DFT results

We ran DFT-r2SCAN on Li2PdO3 (lithium palladium oxide) (C2/m) and found that its total magnetic moment per atom is 0.0 μB/atom.
We ran DFT-r2SCAN on Ag6In2H (Fm-3m) and found that its total magnetic moment per atom is 0.0 μB/atom.
When La2CdSe4 (lanthanum cadmium selenide) (I-42d) is calculated with r2SCAN+rVV10, the total magnetic moment per atom is 0.0 μB/atom.
We ran DFT-r2SCAN on W2ReTcB2 (tungsten rhenium technetium boride) (Cm) and found that its total magnetic moment per atom is 0.0 μB/atom.
We ran DFT-r2SCAN on NaSr2SbO (Cmcm) and found that its total magnetic moment per atom is 0.0 μB/atom.
When Tl2MnVCl6 (thallium manganese vanadium chloride) (Fm-3m) is calculated with r2SCAN+U+rVV10, the total magnetic moment per atom is 0.8 μB/atom.
When Li2HgBr4 (I-42m) is calculated with DFT-PBEsol, the total magnetic moment per atom is 0.0 μB/atom.
We ran r2SCAN+D4 on Al2CN2Br4 (C2/m) and found that its total magnetic moment per atom is 0.0 μB/atom.
We ran DFT-r2SCAN on Hf3Ti2Ga3H (P63/mcm) and found that its total magnetic moment per atom is 0.0 μB/atom.
We ran r2SCAN+rVV10 on LiGeBr3 (R-3) and found that its total magnetic moment per atom is 0.0 μB/atom.
When Ni2TiSn (Fm-3m) is calculated with DFT-r2SCAN, the total magnetic moment per atom is 0.0 μB/atom.
When AcSbTe2 (Amm2) is calculated with rev-vdW-DF2, the total magnetic moment per atom is 0.0 μB/atom.
When SrAu2Ga2 (P4/nmm) is calculated with DFT-r2SCAN, the total magnetic moment per atom is 0.0 μB/atom.
When Hg3TaS2 (mercury tantalum sulfide) (R3m) is calculated with optB86b-vdW, the total magnetic moment per atom is 0.0 μB/atom.
We ran r2SCAN+rVV10 on Li2VSbO6 (R3) and found that its total magnetic moment per atom is 0.0 μB/atom.
We ran r2SCAN+rVV10 on Ba2TlN (barium thallium nitride) (Cmcm) and found that its total magnetic moment per atom is 0.0 μB/atom.
We ran DFT-r2SCAN on NaScS2 (sodium scandium sulfide) (Fd-3m) and found that its total magnetic moment per atom is 0.0 μB/atom.
When KLaO2 (Fd-3m) is calculated with DFT-r2SCAN, the total magnetic moment per atom is 0.0 μB/atom.
We ran r2SCAN+rVV10 on CaTeCl6 (R-3) and found that its total magnetic moment per atom is 0.0 μB/atom.
When MgZnP2 (magnesium zinc phosphide) (P4/mmm) is calculated with DFT-PBEsol, the total magnetic moment per atom is 0.0 μB/atom.
When palladium diarsenide (C2/c) is calculated with DFT-r2SCAN, the total magnetic moment per atom is 0.0 μB/atom.
We ran r2SCAN+D4 on ammonium tetrafluorogallate (I-4c2) and found that its total magnetic moment per atom is 0.0 μB/atom.
We ran r2SCAN+D4 on Ta2O11C4 (Cmmm) and found that its total magnetic moment per atom is 0.0 μB/atom.
We ran DFT-r2SCAN on KCuZrTe3 (Cmcm) and found that its total magnetic moment per atom is 0.0 μB/atom.
We ran DFT-r2SCAN on Y5In2As (Ama2) and found that its total magnetic moment per atom is 0.0 μB/atom.
When indium selenobromide (P3m1) is calculated with r2SCAN+rVV10, the total magnetic moment per atom is 0.0 μB/atom.
We ran DFT-r2SCAN on Na2PtP (sodium platinum phosphide) (R3m) and found that its total magnetic moment per atom is 0.0 μB/atom.
When Na3PS4 (I-43m) is calculated with r2SCAN+rVV10, the total magnetic moment per atom is 0.0 μB/atom.
We ran optB86b-vdW on BiAuTe3 (R3m) and found that its total magnetic moment per atom is 0.0 μB/atom.
We ran DFT-r2SCAN on Ga2GeO5 (P-1) and found that its total magnetic moment per atom is 0.0 μB/atom.
We ran r2SCAN+rVV10 on Cs2Hg5Cd (Amm2) and found that its total magnetic moment per atom is 0.0 μB/atom.
When GaSeCl (Pca2_1) is calculated with HSE06+D3, the total magnetic moment per atom is 0.0 μB/atom.